Calculated properties

| crystal | space group | theory | net magnetic moment μ [μB/atom] |
|---|---|---|---|
| cubic K2SnCl6 | - | r2SCAN+rVV10 | 0.00 |
| AgBiCl6 | No. 5 | vdW-DF3-opt2 | 0.00 |